First-principles data

crystal & space group & system & functional & remark & result \\
\hline
the second intermediate in the aqueous cleavage of the Ge-Ge bond of Ge(GeH3)(OH)2-GeH3 (a cluster model of germanium) by HF2⁻ & - & 1 further explicit water, etchant at 1 mol/L, associative path; at this point: with the bond broken and a new group on the center & ωB97M-V/SMD//B3LYP-D4 & - & IAO atomic charge at the Ge centre 1.39 e; intrinsic atomic orbital (IAO) charge of the departing germanium -0.38 e; Wiberg index of the Ge–F bond just formed 0.61 \\
near-interface interstitial H atom in the Si$_3$N$_4$-on-GaN(1$\bar{1}$00) stack & - & 3.4 Å into the amorphous Si3N4 from interface 2, bonded to 1 N at charge +1, bonded to 1 Si at charge -1, Fermi level at the VBM of GaN, against H2 molecules & HISS & one site in one model; not converged with the cell's size; not checked against measurements & formation energy, charge state +1 -3.71 eV \\
the product complex of the gas-phase ligand exchange TiF4 + Ga(CH3)3 → Ti(CH3)F3 + Ga(CH3)2F & - & singlet & r2SCAN-D4//ωB97X-D3(BJ) & not checked against measurements & relative enthalpy ΔH at 298 K (isolated reactants taken as zero) -50.2 kJ mol⁻¹ \\
cubic Y$_2$O$_3$ & #206 & $\mathrm{Co_{Y}}$ defect, 6-coordinate Y site, mean Y–O bond length 2.28 Å, spin-only moments 3 μB (charge -1) and 2 μB (charge -2), charge -1 in a higher-lying local minimum & DD-r2SCAN & a lower electronic state was found; one vibration describes it poorly; the host also self-traps holes; such values missed their lab check & free-to-bound emission linewidth at 0 K (hole capture in charge state -2) 0.45 eV \\
acid ionization [Ge(C$_2$H$_3$O$_2$)(C$_2$H$_4$O$_2$)(OH)$_3$](aq) ⇌ H⁺(aq) + [Ge(C$_2$H$_3$O$_2$)$_2$(OH)$_3$]⁻(aq) & - & ligand, in any protonation state: acetate & ωB97M-V/SMD//B3LYP-D4 with no outer waters and a literature proton hydration energy & this method missed its lab check; the method's mean absolute error on like measurements is 4.1 log units & pKa value at 25 °C 0.1; standard Gibbs free energy change for the reaction at 25 °C 0.4 kJ mol⁻¹ \\
reaction (CH3)2NNH2* → N(CH3)2* + NH2* on Ru(0001) precovered with 3.1 Me-amd per nm² & - & 1.59 nm² cell, Me-amd: N,N'-dimethylacetamidinate & RPBE//rev-vdW-DF2 & the barrier may be too high, as the path starts above the reactants' lowest state; the clean surface's cell may differ in width & transition-state energy relative to that on the clean surface, both referenced to the gas phase 3.19 eV \\
bare Pd(111) & - & ordered monolayer of the thiol C6H6S (R-SH → RS* + ½ H2, R = phenyl), 3.81 molecules per nm², 2 per cell & r2SCAN+rVV10 on rev-vdW-DF2 geometries & this kind of calculation missed its lab check; r2SCAN+rVV10's magnetism here may be an artefact; such changes were mostly too negative & change in work function after coating (Δφ) -1.56 eV \\
alpha-Al$_2$O$_3$ & - & $\mathrm{O_{i}}$-$\mathrm{O_{i}}$ associate, C1-symmetric defect with net charge +2 & RPBE at r2SCAN's lattice & - & d$_{min}$(O–O) at the defect 1.367 angstrom; O–O distance, 2nd shortest at the defect 1.370 angstrom \\
Si–Ge bond cleavage in Si(GeH$_3$)$_2$(OH)-GeH$_3$ (a cluster model of SiGe) by aqueous F⁻ in the presence of NH$_4$⁺ & - & associative reaction path, 1 M etchant as a preformed complex, 3 added explicit waters & LC-ωPBE-D3(BJ)/SMD//B3LYP-D4 & this method missed its lab check & free energy of the pre-reaction complex with respect to the isolated reactants at 25 °C 17.9 kJ mol⁻¹; ΔG of the first intermediate (adduct) vs. separated reactants at 25 °C 44.0 kJ mol⁻¹; Gibbs energy at 25 °C of the second transition state, where the silicon–germanium bond breaks, referenced to infinitely separated reactants 67.2 kJ mol⁻¹; relative Gibbs energy ΔG of INT2 (bond cleaved, incoming group bound to the central atom, 25 °C, separated reactants as zero) 57.9 kJ mol⁻¹; ΔG‡ for H transfer via TS3 measured from the separated reactants at 25 °C 56.7 kJ mol⁻¹; Gibbs free energy of the product complex relative to the separated reactants at 25 °C -42.8 kJ mol⁻¹ \\
MoF$_6$* → MoF$_5$* + F* on Mo$_3$Si(110), Si-terminated, 5.9 CH$_3$ nm⁻² precoverage & - & periodic surface cell of 1.35 square nanometres & optB88-vdW//rev-vdW-DF2 & the same calculation in rev-vdW-DF2 missed its lab check on clean surfaces' barriers; the layer rearranges into a higher form than its reference, and a lower one may exist; any barrier to entering the layer is left out; DFT didn't follow the whole path & apparent activation barrier, referenced to the gas-phase reactant -1.27 eV \\
unmodified AlN (10$\bar{1}$0) surface & - & ordered monolayer of the carboxylic acid C12H22O2 (R-COOH → RCOO* + H*, R = undec-10-enyl, H* on a surface anion), molecular coverage 4.32 nm⁻², 2 per periodic cell & rev-vdW-DF2 & - & number of gauche torsions along the tails, N$_g$ 0 per cell; average number of bonds anchoring the adsorbate to the surface 1.5 per molecule; average distance from the adsorbate's O to the surface Al atoms it is bonded to 1.84 angstrom \\
C & Fd-3m & Sn on C's site at the 30° Shockley partial, Burgers vector 1/6⟨112⟩, line along ⟨110⟩, glide plane (111), core structure: glide set, with its core atoms paired along the line, one defect per 10.1 Å of line & dielectric-dependent r2SCAN hybrid on r2SCAN geometries & the same calculation in r2SCAN missed its lab check in Si & E$_b$ to the dislocation (q = 0, E$_b$ > 0 attractive) 3.43 eV \\
amorphous Ga-Zn oxide (Ga:Zn = 1:2) & - & O atom (bonded to 2 Ga and 1 Zn at 1.87 to 2.04 Å), defect-free, quenched sample 3 & r2SCAN with semicore states & such values missed their lab check; a learned potential made the glass & C_Q (e²qQ/h) of ¹⁷O 4.58 MHz \\
amorphous Ga-Zn-O with Ga:Zn = 1:1 & - & O atom (bonded to 1 Ga and 2 Zn; 3.36 Å from the defect) at an O vacancy holding one H (charge +1; as H on metal; the missing O was bonded to 2 Ga and 1 Zn; nearest metals Ga at 1.8 Å, Zn at 2.1 Å, Ga at 2.8 Å, Zn at 2.9 Å and Ga at 3.2 Å) & LAK on r2SCAN geometries & such values missed their lab check; a learned potential made the glass & C_Q (e²qQ/h) of ¹⁷O 5.05 MHz \\
gaseous NCl3 & - & name: nitrogen trichloride & binary-encounter-Bethe (BEB) theory on G0W0 levels//ωB97X-D3(BJ) & not checked against measurements & electron-impact TICS at 100 eV 11.4 Å²; electron-impact TICS at 200 eV 8.94 Å²; electron-impact TICS at 500 eV 5.17 Å²; electron-impact TICS at 1000 eV 3.11 Å² \\
amorphous In-Ga-O with In:Ga = 1:1 & - & O atom (bonded to 2 In and 1 Ga; 2.90 Å from the defect) at interstitial H (charge +1; as a hydroxyl; nearest metals Ga at 2.3 Å, Ga at 2.4 Å, Ga at 2.7 Å, Ga at 2.8 Å and In at 2.9 Å) & HSE06 on r2SCAN geometries & such values missed their lab check; a learned potential made the glass & C_Q (e²qQ/h) of ¹⁷O 5.67 MHz \\
gas-phase oxygen transfer Ir(Me-amd)(CO) + N2O → IrO(Me-amd)(CO) + N2 & - & Me-amd: N,N'-dimethylacetamidinate & ωB97X-D3(BJ) & - & Δ‡S at 298 K and 1 bar (triplet path, vs. separated reactants) -160.5 J/(mol K); ΔE$_{ZPE}$ (triplet TS minus separated reactants) -2.6 kJ mol⁻¹ \\
4H-SiC & - & $\mathrm{H_{i}}$-$\mathrm{Si_{C}}$ associate, quasi-cubic (k) C site, total magnetic moment 1 μB for q = 0 and 0 μB for q = -1, metastable configuration for q = 0 & DFT (r2SCAN) & one charge is never the lowest (negative U); such values missed their lab check & free-to-bound emission linewidth at 0 K (electron capture in charge state 0) 0.36 eV; free-to-bound emission linewidth at 0 K (hole capture in charge state -1) 0.34 eV \\
balanced reaction WF$_6$(g) + 6 Al(CH$_3$)$_3$(g) ⟶ W(s) + 3 C$_2$H$_6$(g) + 6 Al(CH$_3$)$_2$F(g) & - & - & r2SCAN+rVV10//rev-vdW-DF2 & this method missed its lab check, putting depositions too far uphill & reaction energy (electronic) -7.70 eV; ΔG$_{rxn}$ (200 °C, each gas at 1 bar) -8.48 eV; ΔG$_{rxn}$ (300 °C, each gas at 1 bar) -8.69 eV; ΔG$_{rxn}$ (400 °C, each gas at 1 bar) -8.89 eV \\
initially clean buckled-dimer Si(100)-p(2×2) with 13.5 F atoms added per nm² & - & one impact of a neutral 25 eV He atom, normal incidence, b(F) = 0.72 Å and b(Si) = 1.81 Å, with F 1.0 Å above and Si 0.2 Å below the top, T$_s$ = 0 K & r2SCAN molecular dynamics & not checked against measurements; one trajectory, not a mean & He kinetic energy after reflection 6.69 eV; retained energy fraction of reflected He 26.7 %; He reflection angle (from the surface normal) 40 deg; scattering angle θ of reflected helium (from the direction of incidence) 140 deg \\
gaseous CoCp(C2H4) & - & name: (cyclopentadienyl)(ethylene)cobalt & binary-encounter-Bethe (BEB) theory on G0W0 levels//ωB97X-D3(BJ) & not checked against measurements & electron-impact TICS at 50 eV 20.3 Å²; electron-impact TICS at 70 eV 21.7 Å²; electron-impact TICS at 100 eV 21.5 Å²; electron-impact TICS at 200 eV 17.8 Å²; electron-impact TICS at 500 eV 10.9 Å²; electron-impact TICS at 1000 eV 6.76 Å² \\
Mo & #229 & randomly distributed substitutional Zr on Mo sites, mean over directions with stationary atoms, 3.0 defects for every 100 sites of the host lattice & LDA + Kubo-Greenwood on PBEsol geometries & - & residual resistivity ρ$_0$ 3.6 μΩ-cm; specific residual resistivity of the defects ρ$_0$/c 1.2 μΩ cm per % of sites \\
product complex of the gas-phase ligand exchange Co(acac)2 + SiH(CH3)3 → CoH(acac) + Si(CH3)3(OC(CH3)(CHC(CH3)(O))) & - & quartet; acac: acetylacetonate & PW6B95-D3(BJ)//ωB97X-D3(BJ) & not checked against measurements & relative enthalpy ΔH at 298 K (isolated reactants taken as zero) 56.5 kJ mol⁻¹ \\
glassy SiO_x at x = 1.75 (Si$_{40}$O$_{70}$ structural model) & - & one HF molecule, at one cell's bottleneck, in a ring of 8 Si and 7 O atoms, centred 2.09 Å from the nearest atom of the undisturbed glass, closest contact H to O 1.57 Å & r2SCAN+rVV10 & the glass is a bond-switching model; one of the path's saddles is unconfirmed, so the barrier may be too low & hopping distance for the barrier crossing 3.6 angstrom; maximum displacement of any glass atom between the initial and final states of the hop 0.3 angstrom; ΔE‡ for that one hop from the shallower to the deeper site (coarser settings) 0.16 eV; hopping barrier for that one jump from its deeper minimum, using coarser settings 0.53 eV \\